Computed values

DFT-PBE gives tetragonal indium aluminum phosphide InAlP$_{2}$ (P$\bar{4}$m2) (biaxially strained by -0.5% in the (001) plane) a cell length a of 4.024 Å, a c of 5.760 Å, a mass per unit volume of 3.628 g/cm^3, an average nearest-neighbor distance of 2.438 Å, a shortest bond length from P to its first coordination sphere of 2.400 Å and a first-shell P bond distance (max.) of 2.553 Å.

DFT-PBE gives trigonal TiO$_{2}$ (titanium(IV) oxide) (P3$_{1}$21) (remark: without LO-TO splitting) a highest optical phonon frequency at Γ of 953 cm⁻¹. When TiO2 (rutile, P42/mnm) is measured, the highest zone-centre phonon is 826 cm⁻¹ (Raman-active B2g mode).

PET-OMat-S (machine-learned potential) predicts that tetragonal Si$_{2}$CGe (I$\bar{4}$2d) (biaxially strained by +1.5% in the (100) plane) has an atomic volume of 15.4 Å³ per atom.

DFT-PBEsol predicts that monoclinic Ga$_{2}$AlBN$_{4}$ (Pm) (biaxially strained by -2% in the (001) plane) has a m$_{e}$* of 0.36 m₀.